Simulation summary

At the ωB97M-V//r2SCAN+rVV10 level, SiHCl3 on amorphous InGaZnO4 with 6.9 OH/nm² (coverage 0.86 per nm², reacted: split into SiHCl2 (on O) and Cl (on Ga), 1 Si-Cl bond opened) (remark: not checked against measurements; one small patch, and a learned potential made the glass; the surface is metastable, as it has a lower form; other products may be lower) shows a reaction energy for chemisorption from the gas, with reaction at the surface (negative = exothermic) of -2.28 eV. At the r2SCAN+rVV10 level, SF4(ads) on clean Mo(110) (coverage 0.89 per nm², reacted: split into S (on Mo) and 4 × F (on Mo), 4 S-F bonds opened) (remark: this method missed its lab check; other products may be lower) shows a reaction energy for chemisorption from the gas, with reaction at the surface (negative = exothermic) of -12.30 eV. At the rev-vdW-DF2 level, NEt3 adsorbed on Ru(0001), with a full layer of H in fcc hollows (coverage 0.99 per nm², reacted: C6H16N (with H from the surface, unbound)) (remark: not checked against measurements; other products may be lower) shows a reaction energy for chemisorption from the gas, with reaction at the surface (negative = exothermic) of -0.69 eV. At the r2SCAN+rVV10 level, AlMe2(OiPr) adsorbed on bare Ta(110) (coverage 0.81 per nm², reacted: split into AlC5H12O (on Ta) and H (on Ta), 1 C-H bond opened) (remark: this method missed its lab check; counts from the monomer, though the vapour can be largely dimers; other products may be lower) shows a reaction energy for chemisorption from the gas, with reaction at the surface (negative = exothermic) of -4.61 eV.